[DD-PBE0 on HSE06 geometries] 4H-SiC (space group P63mc), N on C's site next to Si on C's site, 4H polytype, charge 0, spin 1/2, on the hexagonal site of C and the quasi-cubic site of C, about Cs symmetry, nucleus: C with 4 Si at 1.85 to 1.89 Å, 1.87 Å from the atom with the most spin, mean of 2 alike (remark: this charge is never the stable one): isotropic HFCC for ¹³C = 23.2 MHz, dipolar part of the ¹³C hyperfine interaction, (A∥ − A_iso)/2 = 2.26 MHz, spin density integrated over the atom's Voronoi cell = 0.032 electrons
[PBEsol on HSE06 geometries] cubic diamond (carbon), Sn–O defect pair (Sn_C–O_C), charge -1, spin 1/2, about C1 symmetry, nucleus: C with 1 O at 1.30 Å and 3 C at 1.50 to 1.55 Å, 3.06 Å from the atom with the most spin: isotropic HFCC for ¹³C = 24.8 MHz, dipolar part of the ¹³C hyperfine interaction, (A∥ − A_iso)/2 = 4.61 MHz, spin density integrated over the atom's Voronoi cell = 0.032 electrons